{"compound": "tetragonal Ba2Pd4GaSb3", "space_group": "P-4m2, no. 115", "system": "neutral Ba-site vacancy, 30 atoms/cell", "method": "vdW-DF-cx", "density of states within about 0.4 eV of the Fermi level [states/eV per atom]": 0.542}
{"compound": "LaCu4AsP2", "space_group": "P4/nmm", "system": "neutral As vacancy, 32-atom cell", "method": "PBEsol", "density of states within about 0.4 eV of the Fermi level [states/eV per atom]": 0.237}
{"compound": "cubic MgLaAgIn", "space_group": "F-43m, no. 216", "system": "substitutional Sn impurity at the In site, 1/8 substitution", "method": "HSE06", "density of states within about 0.4 eV of the Fermi level [states/eV per atom]": 0.343}
{"compound": "WTi2SiC4", "space_group": "Pm", "system": "P substituting for C (next to 1 Si, 2 Ti and 1 W), 1 in 16", "method": "r2SCAN", "density of states within about 0.4 eV of the Fermi level [states/eV per atom]": 0.328}
{"compound": "monoclinic CsSnSb", "space_group": "C2/m, no. 12", "system": "neutral Cs-site vacancy, 36 atoms/cell", "method": "HSE06", "density of states within about 0.4 eV of the Fermi level [states/eV per atom]": 0.168}
{"compound": "monoclinic Pd6Al5", "space_group": "C2/m, no. 12", "system": "substitutional Cu impurity at the Pd site (13-fold site), 1/18 substitution", "method": "r2SCAN+SOC", "density of states within about 0.4 eV of the Fermi level [states/eV per atom]": 0.350}
{"compound": "tetragonal YAgIn5", "space_group": "P4/mmm, no. 123", "system": "substitutional Cd impurity at the Ag site, 1/4 substitution", "method": "r2SCAN", "density of states within about 0.4 eV of the Fermi level [states/eV per atom]": 0.372}
{"compound": "triclinic Hf4TaSe10", "space_group": "P-1, no. 2", "system": "substitutional Ti impurity at the Hf site (site 1 of 2), 1/8 substitution", "method": "r2SCAN+SOC", "density of states within about 0.4 eV of the Fermi level [states/eV per atom]": 0.309}
{"compound": "monoclinic Hf2Ni3Cu4", "space_group": "C2/m, no. 12", "system": "substitutional Mn impurity at the Hf site, 1/8 substitution", "method": "EV93", "density of states within about 0.4 eV of the Fermi level [states/eV per atom]": 0.557, "spin polarisation near the Fermi level [%]": -0.45, "net spin moment of the cell [μB]": 4.102, "largest spin moment on one atom [μB]": 3.820}
{"compound": "rhombohedral Mg4Au2Zn", "space_group": "R-3m, no. 166", "system": "substitutional In impurity at the Zn site, 1/7 substitution", "method": "HSE06", "density of states within about 0.4 eV of the Fermi level [states/eV per atom]": 0.251}
{"compound": "B2 NiAl", "space_group": "Pm-3m", "system": "V substituting for Al, 1 in 16", "method": "TASK", "density of states within about 0.4 eV of the Fermi level [states/eV per atom]": 0.440, "spin polarisation near the Fermi level [%]": 7.18, "net spin moment of the cell [μB]": 2.235, "largest spin moment on one atom [μB]": 1.679}
{"compound": "NiSiP2", "space_group": "P3m1", "system": "Ga substituting for Si, 1 in 9", "method": "HSE06", "remark": "doubtful: this method may have relaxed the cell to another structure than the given one", "density of states within about 0.4 eV of the Fermi level [states/eV per atom]": 0.208}
{"compound": "Li2CuO2", "space_group": "C2/m", "system": "S substituting for O, 1 in 12", "method": "PBEsol", "remark": "doubtful: the moment doesn't fit the electron count, so bands are partly filled on this k-mesh", "density of states within about 0.4 eV of the Fermi level [states/eV per atom]": 0.221, "spin polarisation near the Fermi level [%]": -11.62, "net spin moment of the cell [μB]": 4.966, "largest spin moment on one atom [μB]": 0.550}
{"compound": "trigonal NbSnPtS6", "space_group": "P3m1, no. 156", "system": "neutral S-site vacancy (site 2 of 6), 36 atoms/cell", "method": "rVV10", "density of states within about 0.4 eV of the Fermi level [states/eV per atom]": 0.261}
{"compound": "hexagonal Hf4AuGeN2", "space_group": "P-6m2, no. 187", "method": "LDA", "density of states within about 0.4 eV of the Fermi level [states/eV per atom]": 0.409}
{"compound": "tetragonal Mn2PdNi9", "space_group": "P4/mmm, no. 123", "method": "TM", "density of states within about 0.4 eV of the Fermi level [states/eV per atom]": 1.046, "spin polarisation near the Fermi level [%]": -26.43, "largest spin moment on one atom [μB]": 3.317}
{"compound": "AsS", "space_group": "C2/m", "system": "Sb substituting for S, 1 in 24", "method": "vdW-DF2", "density of states within about 0.4 eV of the Fermi level [states/eV per atom]": 0.110}
{"compound": "tetragonal TiMo2", "space_group": "I4/mmm, no. 139", "system": "substitutional Hf impurity at the Ti site, 1/9 substitution", "method": "r2SCAN+SOC", "density of states within about 0.4 eV of the Fermi level [states/eV per atom]": 0.850}
{"compound": "tetragonal Y8Ge5Te", "space_group": "I-4, no. 82", "system": "substitutional Sb impurity at the Ge site (site 1 of 2), 1/10 substitution", "method": "HSE06", "density of states within about 0.4 eV of the Fermi level [states/eV per atom]": 0.653}
{"compound": "trigonal Y2Pd6P3", "space_group": "P31m, no. 157", "system": "substitutional Hf impurity at the Y site, 1/6 substitution", "method": "r2SCAN+SOC", "density of states within about 0.4 eV of the Fermi level [states/eV per atom]": 0.431}
{"compound": "monoclinic Co4IrAl5", "space_group": "C2/m, no. 12", "method": "MS1", "density of states within about 0.4 eV of the Fermi level [states/eV per atom]": 0.443}
{"compound": "cubic Sc3SiC", "space_group": "Pm-3m, no. 221", "system": "neutral Sc-site vacancy, 40 atoms/cell", "method": "r2SCAN+D3(BJ)", "density of states within about 0.4 eV of the Fermi level [states/eV per atom]": 0.353}
{"compound": "cubic Ba3Co4Ge4", "space_group": "I-43m, no. 217", "system": "neutral Ba-site vacancy, 33 atoms/cell", "method": "r2SCAN", "remark": "doubtful: a missing or small moment may come from starting with too little spin, or none", "density of states within about 0.4 eV of the Fermi level [states/eV per atom]": 0.805}
{"compound": "tetragonal CuRh2Se4", "space_group": "I41/amd, no. 141", "system": "substitutional Ti impurity at the Rh site, 1/8 substitution", "method": "r2SCAN", "density of states within about 0.4 eV of the Fermi level [states/eV per atom]": 0.392}